[CCSD(T)//ωB97X-D3(BJ)] the gas-phase dissociative ionization e⁻ + SeHI → SeI⁺ + H + 2 e⁻ (remark: not checked against measurements): 0 K thermochemical threshold energy = 11.71 eV
[PBE0-D3(BJ)//ωB97X-D3(BJ)] BiI⁺ formation from gas-phase BiI2 (e⁻ + BiI2 → BiI⁺ + I + 2e⁻) (remark: not checked against measurements): 0 K thermochemical threshold energy = 9.61 eV
[r²SCAN-D4//ωB97X-D3(BJ)] the gas-phase dissociative ionization e⁻ + GeH(vinyl) → GeH + C2H3⁺ + 2 e⁻ (remark: not checked against measurements): 0 K thermochemical threshold energy = 11.73 eV
[CCSD(T)//ωB97X-D3(BJ)] OH⁻ + CF3 fragmentation channel in DEA to gaseous CF3OH, parent molecule: trifluoromethanol (remark: not checked against measurements): 0 K thermochemical threshold energy = 3.10 eV
[ωB97M-V//ωB97X-D3(BJ)] gas-phase ion-pair formation e⁻ + ZnEt(NEtMe) → Zn(NEtMe)⁻ + C2H5⁺ + e⁻ (remark: not checked against measurements): 0 K thermochemical threshold energy = 9.63 eV
[PBE0-D3(BJ)//ωB97X-D3(BJ)] gas-phase dissociative ionization e⁻ + n-C6H14 → nBu + C2H5⁺ + 2 e⁻, parent molecule: hexane: 0 K thermochemical threshold energy = 11.74 eV
[ωB97M-V//ωB97X-D3(BJ)] the gas-phase dissociative ionization e⁻ + GeMeBr3 → GeMeBr2 + Br⁺ + 2 e⁻ (remark: not checked against measurements): 0 K thermochemical threshold energy = 14.97 eV
[B2GP-PLYP-D3(BJ)//ωB97X-D3(BJ)] dissociative ionization of gaseous LaBr by electron impact to form La⁺ + Br + 2 e⁻ (remark: not checked against measurements; includes a large, rough spin-orbit shift; a ground state's spin is unsure; an atom's spin-orbit lowering may be too small): 0 K thermochemical threshold energy = 10.19 eV
[ωB97M-V//ωB97X-D3(BJ)] gas-phase DEA reaction RuCl2Br2 + e⁻ → RuCl2Br⁻ + Br (remark: not checked against measurements): 0 K thermochemical threshold energy = -2.05 eV
[B2GP-PLYP-D3(BJ)//ωB97X-D3(BJ)] the gas-phase dissociative electron attachment e⁻ + SeOCl2 → SeCl2⁻ + O (remark: not checked against measurements): 0 K thermochemical threshold energy = 1.20 eV
[r²SCAN-D4//ωB97X-D3(BJ)] gas-phase dissociative electron attachment e⁻ + InCl3(PMe3) → InCl2(PMe3)⁻ + Cl (remark: not checked against measurements): 0 K thermochemical threshold energy = 1.57 eV
[CCSD(T)//ωB97X-D3(BJ)] gas-phase ion-pair formation e⁻ + LaH(vinyl)2 → La(vinyl)2⁺ + H⁻ + e⁻ (remark: not checked against measurements): 0 K thermochemical threshold energy = 7.05 eV
[B2GP-PLYP-D3(BJ)//ωB97X-D3(BJ)] gas-phase dissociative ionization e⁻ + BEtCl → BEt + Cl⁺ + 2 e⁻ (remark: not checked against measurements): 0 K thermochemical threshold energy = 17.06 eV
[r²SCAN-D4//ωB97X-D3(BJ)] the gas-phase dissociative electron attachment e⁻ + Ir(NMe2)3 → Ir(NMe2)2 + NMe2⁻ (remark: not checked against measurements): 0 K thermochemical threshold energy = 2.50 eV
[B2GP-PLYP-D3(BJ)//ωB97X-D3(BJ)] the gas-phase dissociative electron attachment e⁻ + CuCp(CNMe) → CuCp + CNMe⁻ (as loosely held pieces), CNMe: methyl isocyanide (remark: not checked against measurements): 0 K thermochemical threshold energy = 2.54 eV
[B2GP-PLYP-D3(BJ)//ωB97X-D3(BJ)] gas-phase ion-pair formation e⁻ + i-C3F7CN → CF3CFCN⁻ + CF3⁺ + e⁻, parent molecule: heptafluoroisobutyronitrile (remark: not checked against measurements): 0 K thermochemical threshold energy = 9.78 eV
[B2GP-PLYP-D3(BJ)//ωB97X-D3(BJ)] the gas-phase dissociative ionization e⁻ + SeOF → SeO⁺ + F + 2 e⁻ (remark: not checked against measurements): 0 K thermochemical threshold energy = 13.17 eV
[B2GP-PLYP-D3(BJ)//ωB97X-D3(BJ)] Cl⁻ production by DEA to gas-phase SiCl3(OH) with SiCl2(OH) as the neutral fragment (remark: not checked against measurements): 0 K thermochemical threshold energy = 1.21 eV
[r²SCAN-D4//ωB97X-D3(BJ)] the gas-phase ion-pair formation e⁻ + WCl2Br → WCl2⁺ + Br⁻ + e⁻ (remark: not checked against measurements): 0 K thermochemical threshold energy = 8.50 eV
[B2GP-PLYP-D3(BJ)//ωB97X-D3(BJ)] the gas-phase dissociative electron attachment e⁻ + SiH(OH)2 → SiH(OH)⁻ + OH (remark: not checked against measurements): 0 K thermochemical threshold energy = 3.71 eV
[r²SCAN-D4//ωB97X-D3(BJ)] electron-impact fragmentation of SnF(NH2)3 gas into the positive ion SnF(NH2)2⁺ and the negative ion NH2⁻ (remark: not checked against measurements): 0 K thermochemical threshold energy = 9.98 eV
[CCSD(T)//ωB97X-D3(BJ)] the gas-phase dissociative electron attachment e⁻ + Te(OH) → Te + OH⁻ (remark: not checked against measurements): 0 K thermochemical threshold energy = 0.82 eV
[PBE0-D3(BJ)//ωB97X-D3(BJ)] gas-phase ion-pair formation e⁻ + TaCl4(acac) → TaCl4⁺ + acac⁻ + e⁻, acac: acetylacetonato (remark: not checked against measurements): 0 K thermochemical threshold energy = 8.71 eV
[CCSD(T)//ωB97X-D3(BJ)] the gas-phase dissociative ionization e⁻ + Ga(NMe2)2 → Ga(NMe2) + NMe2⁺ + 2 e⁻ (remark: not checked against measurements; a ground state's spin is unsure; the ion is taken intact, though it has a lower isomer): 0 K thermochemical threshold energy = 10.04 eV